LAK on r²SCAN geometries gives an O atom (bonded to 4 Zn; 3.56 Å from the defect) at interstitial H (charge -1; as a hydroxyl; nearest metals Zn at 2.5 Å, In at 2.5 Å, Zn at 2.6 Å, In at 2.7 Å and Zn at 2.7 Å) in amorphous In-Zn oxide (In:Zn = 1:3) (remark: such values missed their lab check; a learned potential made the glass; it may ionize in a larger cell; metals trap two of the electrons, and in HSE06 such forms are almost never as stable as charge +1) a C_Q(¹⁷O) of -2.54 MHz.
DFT-r2SCAN gives an O atom (bonded to 1 In and 2 Zn; 2.93 Å from the defect) at an O vacancy holding two H (charge 0; as two H on metals; the missing O was bonded to 4 Zn; nearest metals Zn at 1.8 Å, Zn at 2.1 Å, Zn at 2.4 Å, Zn at 2.8 Å and Ga at 3.4 Å) in non-crystalline In–Ga–Zn oxide with [In]:[Ga]:[Zn] = 1:3:6 (remark: such values missed their lab check; a learned potential made the glass) a C_Q(¹⁷O) of 4.53 MHz and an asymmetry parameter η of the electric field gradient tensor of 0.45.
HSE06 on r²SCAN geometries predicts that an O atom (bonded to 1 In, 1 Ga and 1 Zn; 3.28 Å from the defect) at an O vacancy holding two H (charge 0; as two H on metals; the missing O was bonded to 2 In, 1 Ga and 1 Zn; nearest metals In at 2.0 Å, Ga at 2.3 Å, Zn at 2.6 Å, In at 2.6 Å and Zn at 3.5 Å) in reduced-density amorphous InGaZnO4 (ρ = 4.75 g cm⁻³) (remark: such values missed their lab check; a learned potential made the glass; includes a lasting rearrangement of the glass) has a C_Q(¹⁷O) of 5.92 MHz.
LAK on r²SCAN geometries predicts that an O atom (bonded to 1 In and 2 Ga at 1.83 to 2.14 Å) (the lower in coupling of 2 such) in amorphous In-Ga oxide (In:Ga = 1:5) (defect-free, quenched sample 5) (remark: such values missed their lab check; a learned potential made the glass) has a C_Q(¹⁷O) of 3.82 MHz.
DFT-r2SCAN predicts that an O atom (bonded to 1 In, 1 Ga and 1 Zn; 3.51 Å from the defect) at interstitial H (charge +1; as a hydroxyl; nearest metals Ga at 2.4 Å, Ga at 2.6 Å, In at 2.7 Å, Ga at 2.8 Å and Ga at 3.0 Å) in non-crystalline In–Ga–Zn oxide with [In]:[Ga]:[Zn] = 2:3:1 (remark: such values missed their lab check; a learned potential made the glass) has a C_Q(¹⁷O) of 5.55 MHz and an asymmetry parameter η of the electric field gradient tensor of 0.45.
HSE06 on r²SCAN geometries predicts that an O atom (bonded to 3 In and 1 Ga; 3.14 Å from the defect) at an O vacancy (charge +2; the missing O was bonded to 2 In and 2 Ga; nearest metals Ga at 2.0 Å, Ga at 2.1 Å, In at 2.6 Å, In at 2.7 Å and In at 3.6 Å) in non-crystalline In-Ga oxide of metal composition In:Ga = 3:1 (remark: such values missed their lab check; a learned potential made the glass; the sign means little, as η is near 1) has a C_Q(¹⁷O) of -1.61 MHz.
LAK on r²SCAN geometries gives an O atom (bonded to 1 In, 1 Ga and 1 Zn; 2.91 Å from the defect) at an O vacancy holding one H (charge -1; as H on metal; the missing O was bonded to 1 In and 3 Zn; nearest metals Zn at 1.7 Å, Zn at 1.9 Å, In at 2.0 Å, Zn at 2.1 Å and Zn at 3.3 Å) in non-crystalline In–Ga–Zn oxide with [In]:[Ga]:[Zn] = 3:1:2 (remark: such values missed their lab check; a learned potential made the glass; it may ionize in a larger cell; metals trap two of the electrons, and in HSE06 such forms are almost never as stable as charge +1) a C_Q(¹⁷O) of 5.46 MHz.
LAK on r²SCAN geometries gives an O atom (bonded to 4 In; to 3 In without the defect; 3.79 Å from the defect) at interstitial H (charge +1; as a hydroxyl; nearest metals Zn at 2.3 Å, Ga at 2.5 Å, In at 2.6 Å, In at 3.4 Å and In at 3.4 Å) in non-crystalline In–Ga–Zn oxide with [In]:[Ga]:[Zn] = 4:1:1 (remark: such values missed their lab check; a learned potential made the glass; includes a lasting rearrangement of the glass) a C_Q(¹⁷O) of 1.66 MHz.